We ran r²SCAN on a 2D sheet of ordered W0.5Mo0.5O3 (-0.8% in-plane biaxial strain) and found that its average electron effective mass is 0.48 mₑ. We ran mBEEF on CaAu2GeS2Se2 in P2_12_12, no. 18 and found that its average electron effective mass is 0.38 mₑ. We ran r²SCAN on Mg4Zn2Se5Te in P3m1, no. 156 and found that its average electron effective mass is 0.19 mₑ. When Cu2AlBSe4 in Ama2 is calculated with r²SCAN, the average electron effective mass is 0.20 mₑ. When La3TiO4Cl5 in Pnma, no. 62 (biaxially strained by -2% in the (100) plane) is calculated with r²SCAN, the average electron effective mass is 2.30 mₑ. We ran vdW-DF2 on Ba2In2O5 in C2/m and found that its average electron effective mass is 0.31 mₑ. When C34H20F4O2 in P-1, no. 2 (pressure: 4.5 GPa) is calculated with PBEsol+D3(BJ) (remark: doubtful), the average electron effective mass is 1.95 mₑ. When RbBrCl2 in R-3m (-2% biaxial strain in the (0001) plane) is calculated with r²SCAN, the average electron effective mass is 1.16 mₑ. We ran AM05 on Sr4N2FBr in R-3m, no. 166 and found that its average electron effective mass is 0.32 mₑ. When C2I4 in P2_1/c, no. 14 (pressure: 2 GPa) is calculated with rev-vdW-DF2, the average electron effective mass is 0.75 mₑ. When AgScSeS in R3m, no. 160 is calculated with HSEsol, the average electron effective mass is 1.02 mₑ. We ran r²SCAN on NaCuBi2O2Se2 in P-4m2, no. 115 and found that its average electron effective mass is 0.31 mₑ. We ran r²SCAN on minium (lead tetroxide) (biaxially strained by +1% in the (100) plane) and found that its average electron effective mass is 0.39 mₑ. When Mg3Pb5S8 in R3m, no. 160 is calculated with PBEsol, the average electron effective mass is 0.66 mₑ. We ran TASK on PbBeZn2Se4 in P3m1, no. 156 and found that its average electron effective mass is 1.25 mₑ. When ordered Zn1.5Cd0.5GaNO2 in P1, no. 1 (under uniaxial strain of +1.5% in the [100] direction) is calculated with GLLB-SC, the average electron effective mass is 0.19 mₑ. When CClN in P4/nmm, no. 129 is calculated with LDA, the average electron effective mass is 1.21 mₑ. When Ga2Al5P7 in R3m, no. 160 is calculated with PBEsol, the average electron effective mass is 0.34 mₑ. We ran rSCAN on CaSn2Se3 in P-3m1, no. 164 and found that its average electron effective mass is 0.18 mₑ. When ScTiTaO6 in P-31c, no. 163 is calculated with r²SCAN (remark: doubtful), the average electron effective mass is 1.91 mₑ. We ran rVV10 on He in Im-3m (remark: doubtful: two programs disagree under rVV10) and found that its average electron effective mass is 1.80 mₑ. We ran GLLB-SC on Ti2SnPtS8 in P3m1, no. 156 and found that its average electron effective mass is 0.97 mₑ. We ran LDA on CO2 (carbon dioxide) in Pa-3, no. 205 and found that its average electron effective mass is 0.79 mₑ. When Rb3SbSeTe3 in R3m is calculated with TASK, the average electron effective mass is 0.74 mₑ.